Computed values

r2SCAN+rVV10 predicts that EtCOOH adsorbed on Co(0001), with a full layer of H in fcc hollows (molecularly adsorbed at 1.19 per nm²) (remark: not checked against measurements) has an adsorbate binding energy Eb (more negative = stronger binding) of -0.44 eV.
optB88-vdW//rev-vdW-DF2 predicts that adsorbed cyclopentadiene (C5H6) on Ru(0001) (remark: the same calculation in rev-vdW-DF2 missed its lab check) has an adsorption energy ΔE_ads (exothermic negative) of -2.21 eV and a reaction energy of formation from gaseous CH4 and gaseous H2 of 3.76 eV.
rev-vdW-DF2//r2SCAN+rVV10 predicts that pyridine adsorbed on amorphous HfO2 with 6.7 OH per nm² (molecularly adsorbed at 0.84 per nm²) (remark: not checked against measurements; one small patch, and a learned potential made the glass) has an adsorbate binding energy Eb (more negative = stronger binding) of -1.19 eV.
RPBE-D3//r2SCAN+rVV10 gives RuO4 adsorption on clean Ia-3 In2O3(111) (molecularly adsorbed at 0.56 per nm²) (remark: not checked against measurements; the gap nearly closes, so it's sensitive to the cell and method) an adsorbate binding energy Eb (more negative = stronger binding) of -0.67 eV.